Within PET-MAD-S 1.6 (machine-learned potential), SrSnS3 (space group #63) is found to have a G_VRH of 33.42 GPa, an E_VRH of 85.24 GPa, a Poisson's ratio νH in the Hill approximation of 0.275, a polycrystalline longitudinal sound velocity of 4.985 km s⁻¹, a speed of sound (shear waves, polycrystal) of 2.776 km s⁻¹ and a Debye temperature from elastic wave velocities of 322.8 K.